First-principles data

- melt-quenched amorphous Ti₀.₂₉Nb₀.₂₆Ga₀.₂₃Pb₀.₂₂O₁.₇₉₅: r²SCAN (remark: a learned potential made the glass) static relative permittivity 21.6